First-principles data

* Cu3Ga7Se12 (Cm): r²SCAN minimum gallium–selenium bond distance d_min 2.31 Å, minimum copper–selenium bond distance d_min 2.35 Å
* Pa2ZnAl3 intermetallic (P63/mmc): r²SCAN minimum zinc–aluminum bond distance d_min 2.71 Å, Pa–Pa nearest-neighbor distance 2.74 Å
* Hf2Pt9Ga intermetallic (P4/mmm): r²SCAN minimum platinum–gallium bond distance d_min 2.79 Å, Pt–Pt nearest-neighbor distance 2.79 Å, minimum hafnium–platinum bond distance d_min 2.80 Å
* Ta4NbMo3 (Pmmm): r²SCAN minimum tantalum–molybdenum bond distance d_min 2.75 Å, minimum tantalum–niobium bond distance d_min 2.80 Å
* Nb2CrMn3 intermetallic (R-3m): r²SCAN minimum chromium–manganese bond distance d_min 2.43 Å, minimum niobium–manganese bond distance d_min 2.83 Å
* Y6Sb5Se (C2/m): r²SCAN+rVV10 minimum yttrium–selenium bond distance d_min 3.02 Å, minimum yttrium–antimony bond distance d_min 3.06 Å
* ordered Cs2Rb0.5Na0.5Bi (P-6m2): r²SCAN+rVV10 minimum sodium–bismuth bond distance d_min 3.58 Å, minimum rubidium–bismuth bond distance d_min 3.58 Å, Cs–Cs nearest-neighbor distance 3.98 Å
* CdGaAlSe3S (P1): r²SCAN+rVV10 minimum aluminum–sulfur bond distance d_min 2.26 Å, minimum gallium–sulfur bond distance d_min 2.30 Å, minimum aluminum–selenium bond distance d_min 2.39 Å, minimum cadmium–sulfur bond distance d_min 2.55 Å
* Na3CeI6 (sodium cerium iodide) (C2): r²SCAN+U minimum cerium–iodine bond distance d_min 3.16 Å, minimum sodium–iodine bond distance d_min 3.20 Å
* Rb3Dy3PaS8 (rubidium dysprosium protactinium sulfide) (R-3m): r²SCAN+rVV10 minimum protactinium–sulfur bond distance d_min 2.74 Å, minimum dysprosium–sulfur bond distance d_min 2.75 Å, minimum rubidium–sulfur bond distance d_min 3.32 Å
* TlCu2O2 (thallium copper oxide) (Imma): r²SCAN minimum copper–oxygen bond distance d_min 1.82 Å, minimum thallium–oxygen bond distance d_min 2.45 Å
* CsK2CaBr5 (cesium potassium calcium bromide) (Immm): r²SCAN+rVV10 minimum calcium–bromine bond distance d_min 2.73 Å, minimum potassium–bromine bond distance d_min 3.21 Å, minimum cesium–bromine bond distance d_min 3.95 Å
* MnB2O4 (C2/c): r²SCAN+U minimum boron–oxygen bond distance d_min 1.44 Å, minimum manganese–oxygen bond distance d_min 2.14 Å
* NbNi2Pt2 intermetallic (C2/c): r²SCAN minimum niobium–nickel bond distance d_min 2.57 Å, minimum nickel–platinum bond distance d_min 2.59 Å
* RbCa2GaO4 (rubidium calcium gallium oxide) (Cmcm): r²SCAN minimum gallium–oxygen bond distance d_min 1.82 Å, minimum calcium–oxygen bond distance d_min 2.31 Å, minimum rubidium–oxygen bond distance d_min 2.87 Å
* BaScCr2O8 (barium scandium chromium oxide) (P-3m1): r²SCAN+U minimum chromium–oxygen bond distance d_min 1.63 Å, minimum scandium–oxygen bond distance d_min 2.08 Å, minimum barium–oxygen bond distance d_min 2.82 Å
* Pd3Cu intermetallic (Imm2): r²SCAN minimum palladium–copper bond distance d_min 2.68 Å
* Pd3Au2Zn2 intermetallic (R-3m): r²SCAN minimum palladium–zinc bond distance d_min 2.51 Å, minimum palladium–gold bond distance d_min 2.76 Å
* Tl3OsCl7 (Cm): r²SCAN+rVV10 minimum osmium–chlorine bond distance d_min 2.33 Å, minimum thallium–chlorine bond distance d_min 2.77 Å
* LaCoRhSn2 intermetallic (P4/nmm): r²SCAN minimum cobalt–tin bond distance d_min 2.52 Å, minimum rhodium–tin bond distance d_min 2.63 Å, minimum lanthanum–cobalt bond distance d_min 3.38 Å
* Y6CuTe5 (yttrium copper telluride) (C2/m): r²SCAN+rVV10 minimum yttrium–copper bond distance d_min 2.75 Å, minimum yttrium–tellurium bond distance d_min 3.07 Å
* Sc4Co2Pd intermetallic (R-3m): r²SCAN minimum scandium–cobalt bond distance d_min 2.67 Å, minimum scandium–palladium bond distance d_min 2.78 Å
* Mg2TiSiN4 (Pmn21): r²SCAN minimum silicon–nitrogen bond distance d_min 1.75 Å, minimum titanium–nitrogen bond distance d_min 1.88 Å, minimum magnesium–nitrogen bond distance d_min 2.04 Å
* Ba3Cu2Zn4 intermetallic (P-6m2): r²SCAN Cu–Cu nearest-neighbor distance 2.60 Å, minimum copper–zinc bond distance d_min 2.60 Å, Zn–Zn nearest-neighbor distance 2.60 Å, minimum barium–copper bond distance d_min 3.36 Å